Calculated properties

Calculations on rhombohedral KInO2 in R-3m, No. 166 with RPA@r2SCAN (remark: doubtful: it includes the strain energy of another functional's geometry) yield a ΔEf of -1.52 eV/atom.
Calculations on cubic La3GeN in Pm-3m, No. 221 with PET-OMat-S (machine-learned potential) yield a ΔEf of -0.94 eV/atom.